Computed values

At the optPBE-vdW level, a neutral Ge-site vacancy in Ge<sub>2</sub>N<sub>8</sub>Si<sub>3</sub>Zr in Imm2 (28-site supercell, all Δμ = 0 relative to the elemental phases) (remark: doubtful: it includes the strain energy of another functional's geometry) shows an E<sub>f</sub> of 6.30 eV.

At the r²SCAN level, a neutral Te vacancy (next to 1 Hf and 2 Nb) in a sheet of Hf2NbTe6 (27-atom cell, from the pure elements) shows an E<sub>f</sub> of 1.80 eV.